Computed values

r2SCAN+rVV10 run on wurtzite-structure AlN with an overall cation-site Sc fraction of 25% and the dopants placed only in every other basal plane, stress-free, Al36Sc12N48 cell, lowest unconstrained path found for polarization reversal in 48 formula units finished: transition-state cell volume normalised by the number of cation sites = 22.82 Å3, axial ratio c/a at the transition state = 1.557, computed energy band gap (at the transition state) = 3.40 eV
optB88-vdW//rev-vdW-DF2 run on H transfer to the surface, AlH3(N(CH3)3)* → AlH2(N(CH3)3)* + H*, on Rh(111) (remark: this method puts whole depositions too far uphill) finished: reaction energy with each species adsorbed separately = -0.08 eV
r2SCAN-D4//PBE0-D3(BJ) run on gas-phase reaction Ba(NEt2)2 → Ba(NEt2) + NEt2 (remark: not checked against measurements) finished: ΔH_diss(298 K) of the bond = 250.4 kJ mol⁻¹
r2SCAN + T-matrix and Boltzmann transport run on cubic diamond (C), substitutional O, neutral, 2 unpaired electrons (remark: this method missed its lab check; leaves out scattering by the defect's spin or reorientation) finished: concentration of defects at which the phonon thermal conductivity at 300 K falls by 10% = 2.3e+18 per cm³, concentration of defects at which the phonon thermal conductivity at 300 K falls by 50% = 3.4e+19 per cm³
optB88-vdW//rev-vdW-DF2 run on the reaction cyclo[C(CH2CH3)(O)CHCHCHCHCH]* + O* → cyclo[C(CH2CH3)(O)CHCCHCHCH]* + OH* on Ru(0001) (remark: the same calculation in rev-vdW-DF2 missed its lab check) finished: ETS − EIS, with the reactants adsorbed separately as the initial state = 1.79 eV
PBEsol on HSE06 geometries run on a-HfO2-coated a-InGaZnO4, model's 2 O atoms bonded to three In and one Ga in the amorphous InGaZnO4 in a stack (remark: atoms' shifts narrowly missed their lab check; one small model of the interface) finished: mean O 1s chemical shift (initial state) from the average binding energy in the bulk-like region of the amorphous InGaZnO4 = -0.19 eV, minimum initial-state ΔBE(O 1s) vs. mean line in the a-InGaZnO4 interior = -0.30 eV, maximum initial-state O 1s XPS chemical shift, measured from the mean peak position inside the amorphous InGaZnO4 = -0.08 eV
LAK ΔSCF on r2SCAN geometries run on amorphous In-Ga-Zn oxide (In:Ga:Zn = 1:1:2), O atom (of a hydroxyl; neighbours Zn at 2.08 Å (which has 5 O), Zn at 2.10 Å (4 O), In at 2.35 Å (3 O); H at 0.969 Å; 0.97 Å from the defect) at interstitial H (charge -1; as a hydroxyl; nearest metals Zn at 2.3 Å, Zn at 2.5 Å, Zn at 2.6 Å, In at 2.9 Å and Zn at 2.9 Å) (remark: a learned potential made the glass; it may ionize in a larger cell; metals trap two of the electrons, and in HSE06 such forms are almost never as stable as charge +1; includes a lasting rearrangement of the glass; without the cell's charged background, about 0.2 eV higher per unit of positive charge) finished: ΔEB(O 1s) with respect to the pristine-film O average = 1.37 eV
rev-vdW-DF2 on r2SCAN+rVV10 geometries run on single Ga atom on a pristine 2D GaSe sheet, one monolayer thick and freestanding (remark: not checked against measurements) finished: out-of-plane migration barrier through the layer from the landing site = 1.59 eV
ωB97M-V//ωB97X-D3(BJ) run on gaseous SO2Cl2, name: sulfuryl chloride finished: O 2p character of the vertically ionized orbital = 65 %, Cl 3p character of the vertically ionized orbital = 34 %, r_rms of the orbital vacated on vertical ionisation = 1.9 Å
DFT-PBEsol run on orthorhombic GdO3Sc finished: static dielectric constant ε0 (at 0 K) = 25.6
r2SCAN-D4//ωB97X-D3(BJ) run on the gas-phase dissociative ionization e⁻ + Sr(allyl) → Sr + allyl⁺ + 2 e⁻ (remark: not checked against measurements) finished: thermochemical threshold at 0 K = 10.08 eV
a collision-limit estimate on ωB97M(2)//PBE0-D3(BJ) run on gas-phase reaction AlMe2(SMe) → AlMe2 + SMe (remark: not checked against measurements) finished: upper limit of log10 k∞ (k∞ in s⁻¹) at 200 °C = -25.0, upper limit of log10 k∞ (k∞ in s⁻¹) at 300 °C = -17.6, upper limit of log10 k∞ (k∞ in s⁻¹) at 400 °C = -12.3
r2SCAN+rVV10 run on H-covered GaN(0001), with one Si atom in the nearest like top site that isn't bonded to the site, reaction H* + H* → H2(g) (recombinative desorption) at two neighbouring top atoms (Ga-H and Ga-H), H on three top atoms in four, 1.05 nm² cell (remark: this method missed its lab check on barriers; its electronic state is in doubt) finished: Ea,overall incl. desorption (largest energy increase from any state to a later one) = 2.24 eV
PBE0-D3(BJ)/SMD//B3LYP-D4 with 12 explicit outer waters run on uptake of one C6H6O2 molecule by [Sn(OH)4(H2O)2](aq) to produce [Sn(C6H4O2)(OH)2(H2O)2](aq) with loss of 2 H2O, ligand, in any protonation state: catecholate (remark: not checked against measurements, and ωB97M-V/SMD's mean absolute error on binding constants is 1.8 log units) finished: log K at 25 °C = 7.2
PBE0-D3(BJ)/SMD//B3LYP-D4 run on SiF3–CH3 + HF2⁻(aq) (Si–C cleavage, low-k SiCOH cluster model), no further explicit waters, etchant at 1 mol/L, associative path (remark: this method missed its lab check; with so few waters the separated reactants lie too high, so the etchant seems too reactive) finished: free energy of activation ΔG_act (25 °C, max. rise from reactants or any prior minimum) = 111.6 kJ mol⁻¹, base-10 logarithm of the per-bond Eyring rate in s⁻¹ at 25 °C and an etchant concentration of 1 mol L⁻¹ = -6.7
ωB97M-V//ωB97X-D3(BJ) run on gaseous OsS2, name: osmium disulfide (remark: the singlet is spin-contaminated, so the true gap is probably about twice this) finished: singlet–triplet electronic energy gap (ES − ET) = 0.24 eV